Calculated properties

| Formula | Case | Theory | Remark | Result |
|---|---|---|---|---|
| OH-terminated α-cristobalite SiO2(101) bearing 4.9 single Si–OH groups per square nanometer | Cl atom (in ClH3MoO3; bonded to Mo) of the adsorbed product of the step O-MoCl2(OH)2* + H2O → O-MoCl(OH)3* + HCl (earlier: MoCl5 binds at O-H and loses Cl as HCl, then H2O replaces the grafted group's Cl with OH, releasing HCl (twice)), at a coverage of 0.61/nm² | PBEsol ΔSCF on r2SCAN+rVV10 geometries | not checked against measurements; the product may have lower forms | core-level Cl 2p3/2 binding-energy shift (relative to Cl bonded to H in gaseous HCl) -3.33 eV |
| Ru(0001), with a quarter layer of O in hcp hollows (2×2) | Cl atom (bonded to 3 Ru of the surface) of reacted SOCl2 (split into OS (on Ru) and 2 × Cl (on Ru)), coverage 0.99 per nm² | r2SCAN ΔSCF on r2SCAN+rVV10 geometries | not checked against measurements; other products may be lower | core-level Cl 2p3/2 binding-energy shift (relative to Cl bonded to S in gaseous SOCl2, after adding the adsorbate-free surface's work function) -2.81 eV; initial-state part of the Cl 2p3/2 shift (relative to Cl bonded to S in gaseous SOCl2, after adding the adsorbate-free surface's work function) 0.22 eV; final-state (screening) part of the Cl 2p3/2 shift (relative to Cl bonded to S in gaseous SOCl2, after adding the adsorbate-free surface's work function) -3.03 eV |
| hydroxyl-covered monoclinic HfO2(-111) with OH densities of 2.3 nm⁻² (terminal) and 2.3 nm⁻² (bridging) | Cl atom (bonded to Zr) of intact adsorbed ZrCl4, at a coverage of 0.76/nm² | r2SCAN ΔSCF on r2SCAN+rVV10 geometries | not checked against measurements; at best metastable, as a reacted form is lower; a bond of the surface opens | core-level Cl 2p3/2 binding-energy shift (relative to Cl bonded to Zr in gaseous ZrCl4) -2.66 eV; initial-state part of the Cl 2p3/2 shift (relative to Cl bonded to Zr in gaseous ZrCl4) -1.51 eV; final-state (screening) part of the Cl 2p3/2 shift (relative to Cl bonded to Zr in gaseous ZrCl4) -1.15 eV |